First-principles data

| formula | symmetry | case | functional | result |
|---|---|---|---|---|
| Ge8Si7C | Cm | at 6 GPa | PBE | density of states within about 0.4 eV of the Fermi level 0.077 states/eV per atom |
| gallium tantalate | C2, no. 5 | - | MACE-MPA-0 (machine-learned potential) | energy of formation -2.50 eV per atom |